First-principles data

Formula & Space group & System & Functional & Remark & Workfunction [eV] & lab value \\
\hline
V$_7$W$_2$Mo$_2$ (1 0 0) surface & C2/m & 5.4 Å thick film & r2SCAN+SOC & - & 3.52 & - \\
CaAuAs & - & (11-20) film, about 11 Å thick (on the ordered crystal's own axes), with Bi for the outermost As & rev-vdW-DF2 & doubtful & 3.85 & - \\
Sc$_4$ZrN$_4$ (1 0 1) surface & I4/m & 11.4 Å thick film & BEEF-vdW & - & 3.21 & - \\
Pt$_2$AuSn$_4$ & - & (0001) film, thickness ≈ 9 Å, indices referred to the ordered cell, Al substituted for the outermost Sn & HSE06 & - & 4.54 & - \\
LiTaCoAl & F-43m & (110) surface, 8.3 Å film & PBEsol & - & 3.51 & - \\
V$_7$Si (1 0 0) surface & I4/mmm & 8.4 Å thick film & r2SCAN & - & 4.61 & - \\
ScPd$_6$Sn$_2$ (10$\bar{1}$0) surface & P$\bar{6}$2m & 6.5 Å thick film & HSE06 & - & 4.63 & - \\
PtBi2Se & R-3m & (11-20) surface, 5.9 Å film & r2SCAN & - & 4.52 & - \\
CaZrIr$_2$ (1 1 0) surface & P4/mmm & 4.5 Å thick film & LDA & - & 3.36 & - \\
ZrPtGa$_2$ (0 0 1) surface & Pnma & 14.8 Å thick film & r2SCAN+SOC & - & 4.04 & - \\
Pt$_2$AgB (1 0 0) surface & P2$_1$/m & 11.2 Å thick film & HSEsol & - & 5.09 & - \\
Ir$_2$O$_2$F$_3$ (1 1 0) surface & C2/c & 8.7 Å thick film & vdW-DF3-opt2 & - & 5.87 & - \\
Ti$_2$TaNbC$_4$ (1 1 0) surface & P4mm & 11.0 Å thick film & r2SCAN & - & 3.70 & - \\
CoNiAs (10$\bar{1}$0) surface & P$\bar{6}$2m & 20.8 Å thick film & PBEsol & - & 4.88 & - \\
CoCuAl (1 0 0) surface & P2$_1$/m & 15.4 Å thick film & vdW-DF-cx & - & 4.49 & - \\
Pt$_2$PdGe$_4$ (10$\bar{1}$1) surface & R$\bar{3}$m & 10.2 Å thick film & GAM & - & 4.45 & - \\
fcc platinum (3 1 1) surface & - & 3.5 Å thick film & PBEsol & - & 5.49 & Pt (fcc (A1), Fm-3m): work function = 5.3 eV (thermionic) \\
Sc$_4$HfRu (1 1 0) surface & P4/mmm & 9.0 Å thick film & HSE06 & - & 3.40 & - \\
ordered W$_{1.5}$Mo$_{1.5}$Al (10$\bar{1}$0) surface & R32 & 10.1 Å thick film & LDA & - & 4.27 & - \\
Rh$_2$Cu$_2$Zn$_3$ (0001) surface & R$\bar{3}$m & 18.1 Å thick film & LDA & - & 4.91 & - \\
Ta$_2$S & - & substitutional vanadium impurity at the tantalum site (13-fold site) in a sheet, 6.25% V doping & r2SCAN & doubtful & 3.99 & - \\
MoNi$_2$ (10$\bar{1}$1) surface & P6/mmm & 10.2 Å thick film & GAM & - & 4.56 & - \\
Hf$_2$ZnC & - & (10-10) film, thickness ≈ 8 Å, indices referred to the ordered cell, Pb substituted for the outermost Zn & LDA & - & 3.80 & - \\
PtNi$_2$ (0 0 1) surface & I4$_1$/amd & 11.0 Å thick film & PBEsol & - & 5.40 & - \\